DFT results

With SG4, we obtain for KTlI2 (space group R3m) (+1.5% [11-20] uniaxial strain) a static εr of 10.4.
Calculations on LaBiFe2O6 (space group R32) with r²SCAN yield a density of 7.599 g/cm³, an average nearest-neighbor distance of 2.081 Å, a cell length a of 5.604 Å, a unit-cell parameter c of 13.39 Å, an average distance from La to its 9 nearest neighbors of 2.659 Å and an average distance from Bi to its 9 nearest neighbors of 2.634 Å.
Calculations on ordered Ta0.5Nb0.5V2 (space group F-43m) with WC yield a volume per atom of 14.7 Å3/atom.
Calculations on TaPd6Al (space group P4/mmm) with GGA-PBEsol yield a cell length a of 3.883 Å, a unit-cell parameter c of 7.746 Å, a density of 12.03 g/cm³ and an average nearest-neighbor distance of 2.735 Å.
Calculations on SrCaIr2Fe2Si4 (space group C222) with PET-OMat-S (machine-learned potential) yield a volume per atom of 16.9 Å3/atom.
With HSE03, we obtain for AgCuAl6 (space group Fm-3m) a K0 of 89 GPa.
With PET-OMAD-S (machine-learned potential), we obtain for Y2InSi (space group Amm2) a formation energy from the elements of -0.68 eV per atom.
With HSE06+D3, we obtain for HOF (space group P212121) (at 2 GPa) a calculated VBM–CBM gap of 6.44 eV.
Calculations on Zr2TiCu (space group P42/mmc) with PET-MAD-S 1.6 (machine-learned potential) yield a volume per atom of 18.5 Å3/atom.
Calculations on Mg2Cd2S3Se (space group R3m) with r²SCAN yield a hole effective mass mh* harmonically averaged over directions of 0.488 m_e.
Calculations on Au2In3Ag (space group R3m) with GGA-PBEsol yield a product of resistivity and electron mean free path in the ab plane of 11.12 10⁻¹⁶ Ω m², a bulk resistivity × MFP, c direction of 13.48 10⁻¹⁶ Ω m², a Poisson's ratio (Voigt–Reuss–Hill average) of 0.415, a longitudinal sound speed in the polycrystalline material of 3.132 km s⁻¹, a transverse sound velocity vt of the polycrystalline aggregate of 1.196 km s⁻¹ and a ΘD (elastic) of 143.4 K.
With r²SCAN, we obtain for Ag2ZrTeO6 (space group R3) (remark: without LO-TO splitting) a highest phonon wavenumber at q = 0 (without LO–TO splitting) of 662 1/cm.
With LDA, we obtain for HfTaO4 (space group I4_1md) (at the lattice parameters of HfVO4) a DOS within ~0.4 eV of EF of 0.431 states/eV per atom.
With LAK, we obtain for LiAgB2S4 (space group I-4) a conduction-band effective mass of 0.47 m_e.
Calculations on NaCuHgGeSSe3 (space group P1) with TASK yield a calculated direct gap Eg,dir of 0.685 eV.
With optB88-vdW, we obtain for LaIrC2 (space group Cmcm) a calculated VBM–CBM gap of 0.00 eV.
With GGA-PBEsol, we obtain for Nb3Mo3Ge2Si (space group P-62m) a DOS within ~0.2 eV of EF of 0.401 states/eV per atom, a Voigt–Reuss–Hill shear modulus of 111.6 GPa, an E_VRH of 287.3 GPa, an elastic tensor component C11 of 372.0 GPa, an elastic tensor component C12 of 163.5 GPa and an elastic tensor component C13 of 159.2 GPa.
With HSE06, we obtain for Cd4HgSTe4 (space group R3m) a calculated VBM–CBM gap of 0.71 eV.
Calculations on Sc2Rh4CuPtB2 (space group I4/mmm) with GGA-PBEsol yield a K0 of 204 GPa.
Calculations on CdSiAs2 (cadmium silicon diarsenide) (space group P-4m2) with LDA yield a mean Fermi velocity ⟨vF⟩ of 3.122 10⁵ m/s.
With r²SCAN, we obtain for Ga7N2P2As3 (space group R3m) ((0001) plane strained biaxially by -0.75%) a volume per atom of 18.5 Å3/atom.
Calculations on ZnTl2SnAs4 (space group I-42m) with HSE06 yield a formation energy from the elements of -0.10 eV per atom.
With MS0, we obtain for Ge3Te (space group P4/mmm) (remark: doubtful) a DOS within ~0.2 eV of EF of 0.464 states/eV per atom and a mean Fermi velocity ⟨vF⟩ of 8.364 10⁵ m/s.
With rVV10, we obtain for ordered Ta0.5Nb1.5Se (space group P4mm) ((001) plane strained biaxially by -1.5%) a volume per atom of 19.5 Å3/atom.
Calculations on VAu5 (space group P2/m) (-0.75% biaxial strain in the (001) plane) with optB88-vdW yield a DOS within ~0.4 eV of EF of 0.646 states/eV per atom and a highest spin magnetic moment among all atomic sites of 2.642 μ_B.
Calculations on Mg2Si2P3As (space group C2) with HSE06 yield a conduction-band effective mass of 0.34 m_e.
Calculations on SrPb3S4 (space group R-3m) (+0.5% [1-100] uniaxial strain) with Hartree-Fock+SOC yield a volume per atom of 29.7 Å3/atom.
With PET-OMat-S (machine-learned potential), we obtain for Zr5ScC3 (space group Cm) a formation energy from the elements of -0.63 eV per atom.
Calculations on MoPd4 (space group I4/m) (+3% biaxial strain parallel to (001), zero out-of-plane strain) with SevenNet-l3i5 (machine-learned potential) yield a lowest zone-center optical phonon frequency (negative if imaginary) of 90.04 1/cm.
With r²SCAN, we obtain for CeFeGe3 (space group I4mm) (-1% [001] uniaxial strain) a volume per atom of 17.9 Å3/atom.
Calculations on RbMg4Sb3 (space group P4/mmm) with HSE06 yield a calculated VBM–CBM gap of 1.36 eV.
Calculations on CaCuGe (space group P63/mmc) with HSE06 yield a DOS within ~0.2 eV of EF of 0.662 states/eV per atom.